First-principles data

Mo(110) with a terrace F density of 0.9 per nm², etch step *MoOF2 + *F → MoOF3(g) (the Mo is an adatom, and takes F from the terrace), 1.12 nm² supercell
functional: r2SCAN+rVV10
Mo-F distance at the transition state (a bond that the reaction forms): 2.33 Å
Mo-F distance at the transition state (a bond that the reaction breaks, shorter of two): 2.74 Å
Mo-F distance at the transition state (a bond that the reaction breaks, longer of two): 3.63 Å
lower bound on the transition state's imaginary frequency: 98 cm-1